DFT results

At the HISS level, a threefold-coordinated Si atom (O_3≡Si•) near the interface of SiO$_2$ on Si(001) (model 3) (3.6 Å into the amorphous SiO2 from interface 2, total charge 0, reaction: Si• + NH3 → Si-NH2 + H) (remark: one path at one site in one model; the bonds that change differ from those named; the products have a lower arrangement; not checked against measurements) shows an energy change from the isolated neutral dangling bond and gaseous NH$_3$ to the final state of -0.19 eV.